First-principles data

intermetallic Pt2In2Ga (Immm, no. 71)
functional: DFT (r2SCAN)
worst-axis ρ_0λ: 18.7 ×10⁻¹⁶ Ω m²

intermetallic V5Sn (Cmmm, no. 65)
functional: DFT (r2SCAN)
worst-axis ρ_0λ: 21.6 ×10⁻¹⁶ Ω m²

HfNb3Co8 (R3m)
functional: DFT (r2SCAN)
worst-axis ρ_0λ: 20.7 ×10⁻¹⁶ Ω m²
charge-current spin polarization P_j: 22 %

zirconium platinum phosphide (Zr2PtP) (P21/m, no. 11)
functional: DFT (r2SCAN)
worst-axis ρ_0λ: 46.7 ×10⁻¹⁶ Ω m²

zirconium iron germanide (Zr3Fe4Ge2) (P-62m, no. 189)
functional: DFT (r2SCAN)
worst-axis ρ_0λ: 36.1 ×10⁻¹⁶ Ω m²

titanium silver carbide (Ti2AgC) (R-3m, no. 166)
functional: DFT (r2SCAN)
worst-axis ρ_0λ: 32.4 ×10⁻¹⁶ Ω m²
charge-current spin polarization P_j: -5 %

intermetallic Ca2Mg (P4/mmm, no. 123)
functional: DFT (r2SCAN)
worst-axis ρ_0λ: 15.2 ×10⁻¹⁶ Ω m²

intermetallic CoRh6Ga5 (Immm, no. 71)
functional: DFT (r2SCAN)
worst-axis ρ_0λ: 27.1 ×10⁻¹⁶ Ω m²
charge-current spin polarization P_j: 46 %